formula & symmetry & system & theory & volume [Å³/atom] \\
\hline
cubic ordered In0.25Al0.75As & P-43m, No. 215 & +1.6% uniaxial deformation along [001] & GFN1-xTB (tight binding) & 23 \\
BaLa2SnO6 & R3 & -3% uniaxial strain along [0001] & PET-MAD-S 1.6 (machine-learned potential) & 17 \\